Calculated properties

According to DFT-r2SCAN, neutral Au on the Ag site (Au$_{Ag}$) in intermetallic Pd$_2$AuAgSn$_4$ (space group P2/m, no. 10) (32-atom cell, chemical potentials of the pure elements) has a formation energy of -0.50 eV.
At the r2SCAN+rVV10 level, neutral Ni on the Pt site (Ni$_{Pt}$) in intermetallic Fe$_3$PtNi$_4$ (space group I4/mmm, no. 139) (32-atom cell, chemical potentials of the pure elements) shows a formation energy of 0.53 eV.
At the r2SCAN+SOC level, a neutral C interstitial defect (C$_{i}$) in intermetallic Y$_3$Pd$_8$Cu (space group Cm, no. 8) (36-atom cell, chemical potentials of the pure elements) (remark: doubtful: it includes the strain energy of another functional's geometry) shows a formation energy of 1.09 eV.
At the DFT-PBEsol level, a neutral La vacancy (V$_{La}$) in lanthanum gold germanide (LaAu$_2$Ge$_2$) (space group P4/nmm, no. 129) (40-atom cell, chemical potentials of the pure elements) shows a formation energy of 4.28 eV.
At the DFT-r2SCAN level, a neutral Te vacancy (site 1 of 3) in Sr2GeTe4 (space group Ama2) (28-atom cell, from the pure elements) shows a formation energy of 1.34 eV.
At the optPBE-vdW level, a neutral S vacancy (V$_{S}$) (site 1 of 4) in ordered TiW$_{0.5}$Mo$_{0.5}$S$_4$ (space group Imm2, no. 44) (24-atom cell, chemical potentials of the pure elements) (remark: doubtful: it includes the strain energy of another functional's geometry) shows a formation energy of 3.30 eV.
According to PET-OMAD-S (machine-learned potential), neutral Cu on the Ga site (Cu$_{Ga}$) (site 3 of 3) in intermetallic Sr$_2$IrCu$_3$Ga$_4$ (space group P$\bar{4}$m2, no. 115) (30-atom cell, chemical potentials of the pure elements) has a formation energy of 1.23 eV.
At the PET-OMat-S (machine-learned potential) level, neutral Co on the Cu site (Co$_{Cu}$) in intermetallic CoCu$_2$Al$_4$ (space group R$\bar{3}$m, no. 166) (28-atom cell, chemical potentials of the pure elements) shows a formation energy of -0.30 eV.
At the DFT-PBEsol level, a neutral Cu interstitial defect (Cu$_{i}$) in Ba$_3$NiSb$_2$O$_9$ (space group P$\bar{3}$m1, no. 164) (30-atom cell, chemical potentials of the pure elements) shows a formation energy of 2.55 eV.
According to MACE-MPA-0+D3(BJ) (machine-learned potential), a neutral Cd vacancy (V$_{Cd}$) (site 1 of 2) in ordered Cd$_{0.4}$Zn$_{0.6}$S (space group Cm, no. 8) (30-atom cell, chemical potentials of the pure elements) has a formation energy of 3.00 eV.
At the DFT-r2SCAN level, a neutral As vacancy (V$_{As}$) in hafnium nickel arsenide (HfNi$_2$As$_2$) (space group P$\bar{3}$m1, no. 164) (30-atom cell, chemical potentials of the pure elements) shows a formation energy of 3.13 eV.
At the OFR2 level, a neutral As vacancy (site 2 of 2) in In3PAsSb (space group Pm) (24-atom cell, from the pure elements) (remark: doubtful: it includes the strain energy of another functional's geometry) shows a formation energy of 2.46 eV.
At the DFT-HSE06 level, a neutral Ti-on-Ru antisite in Ba2TiRuO6 (space group P4/mmm) (40-atom cell, from the pure elements) (remark: doubtful: it includes the strain energy of another functional's geometry) shows a formation energy of -7.84 eV.
According to DFT-HSE06, a neutral Ti vacancy (V$_{Ti}$) (site 2 of 3) in titanium silicide (Ti$_{10}$Si$_7$) (space group P$\bar{3}$1m, no. 162) (supercell size: 34 atoms, chemical potential limit: Si-rich) (remark: doubtful: it includes the strain energy of another functional's geometry) has a formation energy of 1.91 eV.
At the rVV10 level, a neutral W vacancy (V$_{W}$) in tungsten titanium molybdenum telluride (W$_2$TiMoTe$_8$) (space group P1, no. 1) (24-atom cell, chemical potentials of the pure elements) shows a formation energy of 1.89 eV.
At the MACE-MPA-0 (machine-learned potential) level, a neutral As vacancy (V$_{As}$) (4-fold site) in rubidium beryllium arsenide (RbBe$_4$As$_3$) (space group P4/mmm, no. 123) (32-atom cell, chemical potentials of the pure elements) shows a formation energy of 2.77 eV.